DD-r2SCAN gives Nb on Hf's site next to Si on Hf's site in monoclinic HfO2 [P21/c] (net spin 0 μB at charge +1 and 1 μB at charge 0) (remark: such values missed their lab check) a relaxation energy (charge +1, from the geometry of charge 0) of 0.96 eV, a Huang Rhys factor (charge +1, from the geometry of charge 0) of 16, an effective phonon energy (charge +1, along the +1/0 configuration coordinate) of 54 meV, a relaxation energy (charge 0, from the geometry of charge +1) of 0.96 eV, a Huang Rhys factor (charge 0, from the geometry of charge +1) of 16 and an effective phonon energy (charge 0, along the +1/0 configuration coordinate) of 52 meV.